First-principles data

r²SCAN run on Ru6Co6CuNi3 in Fmm2 (remark: doubtful) finished: volume = 12.0 Å³/atom
r²SCAN+rVV10 run on monoclinic Sn2Te3 in No. 12 finished: near-Fermi-level density of states (DOS, window half-width ≈ 0.4 eV) = 0.463 states/eV per atom
r²SCAN run on orthorhombic CoNi3Al4 in No. 47 (remark: doubtful: the cells may be in different spin or electronic states, so their differences needn't come from the stated change) finished: unit-cell parameter a = 2.821 Å
PBEsol+DMFT run on tetragonal Ir3Si in No. 140, vanadium replacing Si, 1/8 substitution finished: largest long-lived d-shell local moment in the paramagnetic state = 0.000 μ_B, maximum instantaneous local moment of a d shell = 1.738 μ_B
HSE run on tetragonal ZrNb2Al in No. 123, neutral Nb self-interstitial, 32-atom host supercell finished: near-Fermi-level density of states (DOS, window half-width ≈ 0.4 eV) = 0.606 states/eV per atom
HSE run on orthorhombic Sc5GaN6 in No. 47, C replacing N (site 2 of 4), 1/24 substitution finished: calculated energy gap between occupied and unoccupied states = 0.000 eV
DFT-LDA run on Sr4CaS5 in I4/mmm, neutral H interstitial, 30-atom cell finished: net μ_spin per cell = 1 μ_B, largest atomic spin magnetic moment = 0.415 μ_B
GGA-PBEsol run on TaRu3Ge2, (101) film, thickness: approx. 11 Å, indexing: ordered cell finished: near-Fermi-level density of states (DOS, window half-width ≈ 0.2 eV) = 0.548 states/eV per atom
HSEsol run on tetragonal Cs4O5At in No. 79, neutral Cs vacancy, 30-atom host supercell (remark: doubtful: the average over energy may be far from the value at the Fermi level itself, and can even change the other way) finished: near-Fermi-level density of states (DOS, window half-width ≈ 0.4 eV) = 0.263 states/eV per atom
DFT-LDA run on orthorhombic Mn6Co5Ni in No. 71 finished: near-Fermi-level density of states (DOS, window half-width ≈ 0.4 eV) = 0.894 states/eV per atom, spin polarization P close to the Fermi level = 60.28 %, largest atomic spin magnetic moment = 3.158 μ_B
HSE06@PBE run on orthorhombic In2AlSb3(010) surface in No. 44, 20.3 Å thick layer finished: calculated electronic band gap = 1.14 eV
WC run on monoclinic FeSbSe(010) surface in No. 14, 6.0 Å thick layer finished: valence band maximum below the vacuum level = 4.62 eV
r²SCAN run on tetragonal LaRhAl5 in No. 123, Zn replacing Al (3-fold site), 1/20 substitution finished: ΔE_sub = 0.51 eV
MACE-MPA-0 (machine-learned potential) run on rhombohedral InSnBr3(11-20) surface in No. 148, 7.8 Å thick layer finished: surface energy = 0.09 J/m²
r²SCAN+D3(BJ)-ATM run on orthorhombic Ca2Ir4ZnGe3 in No. 21, Si replacing Ge (5-fold site), 1/9 substitution finished: near-Fermi-level density of states (DOS, window half-width ≈ 0.4 eV) = 0.349 states/eV per atom
HSE run on cubic CuTeSe in No. 198 finished: near-Fermi-level density of states (DOS, window half-width ≈ 0.4 eV) = 0.508 states/eV per atom